Calculated properties

- ZnSiN2 (zinc silicon nitride) (R3m), -1.6% biaxial strain in the (0001) plane: DFT (PBE) strain normal to the (0001) plane 0.782 %
- MoZrHf2N4 (P3m1), -1% biaxial strain in the (0001) plane: DFT (PBEsol) strain normal to the (0001) plane 0.693 %
- ordered Sn0.125Ge0.125Si0.75 (R3m), +3.6% biaxial strain in the (0001) plane: DFT (PBE) strain normal to the (0001) plane -1.429 %
- PbSi5N8 (R-3m), -1.5% biaxial strain in the (0001) plane: DFT (PBE) strain normal to the (0001) plane 0.561 %
- ordered Ta0.5Nb0.5N (P-3m1), +1.2% biaxial strain in the (0001) plane: DFT (PBE) strain normal to the (0001) plane -0.627 %
- ReVS4 (P-6m2), -1.5% biaxial strain in the (0001) plane: PBE+D3(BJ) strain normal to the (0001) plane 0.567 %
- ReHfS2Se2 (P3m1), -1.5% biaxial strain in the (0001) plane: PBE+D3(BJ) strain normal to the (0001) plane 0.251 %
- Nb4Ta3ZrN8 (P3m1), +0.75% biaxial strain in the (0001) plane: DFT (PBE) strain normal to the (0001) plane -0.378 %